With r²SCAN0, we obtain for cubic WNa2O4 a computed band gap of 8.00 eV.

With DFT-r2SCAN, we obtain for Ga6CoFe5 (space group P2/m) a computed band gap of 0.00 eV.

With DFT-r2SCAN, we obtain for LiAsO3 (space group R3c) a computed band gap of 2.25 eV.

Calculations on Sr2SnSe4 (space group Ama2) (start: r²SCAN) with GW (G₀W₀@r²SCAN) yield a computed band gap of 3.36 eV.

With DFT-HSE06, we obtain for Ca6Ge2O (space group P21/c) a computed band gap of 0.84 eV.

Calculations on Hf6Sr24O35S (space group P1) with DFT-HSE06 yield a computed band gap of 4.80 eV.

Calculations on Tl3VSe4 (space group I-43m) with DFT-r2SCAN yield a computed band gap of 1.81 eV.

Calculations on BeZnS2 (space group I-42d) with DD-r²SCANH with spin-orbit coupling yield a computed band gap of 4.70 eV.

With DFT-HSE06, we obtain for Ho2MgTiO6 (space group P21/c) (remark: 4f levels left out) a computed band gap of 4.99 eV.

With r²SCAN+rVV10, we obtain for NaZnPO4 (space group P21/c) a computed band gap of 4.53 eV.

With G0W0 with spin-orbit coupling, we obtain for ZrY3O6 (space group R-3) a computed band gap of 0.90 eV.

With DFT-HSE06, we obtain for ZrPb2Se4 (space group Pbam) a computed band gap of 1.31 eV.

With DFT-r2SCAN, we obtain for Ga5Pt3Pr2 (space group Ibam) (remark: 4f levels left out) a computed band gap of 0.00 eV.

Calculations on Zn18Mg18TeSe17S18 (space group P3m1) with r²SCANh yield a computed band gap of 3.05 eV.

With DFT-HSE06, we obtain for V12ZnSr3O32 (space group Cm) a computed band gap of 2.42 eV.

Calculations on Sb2TeS2 (space group Pnma) with DFT-HSE06 yield a computed band gap of 1.76 eV.